Rb3TeS2 in P-62m; r2SCAN+rVV10; in-plane (ab) hole effective mass 14 m_e; effective hole mass along the crystallographic c axis 0.60 m_e